According to r2SCAN, against HSE06's band edges, a P-for-S substitution in Be2 S1 Se1 (I-42d) has a P acceptor level above the valence band maximum of 1.18 eV and a deepest defect transition level, from the nearer of the VBM and CBM of 1.18 eV.
At the r2SCAN, against HSE06's band edges level, P on Se's site in chalcopyrite CuBSe2 (I-42d) shows a P acceptor level above the valence band maximum of 0.72 eV and a deepest defect transition level, from the nearer of the VBM and CBM of 0.72 eV.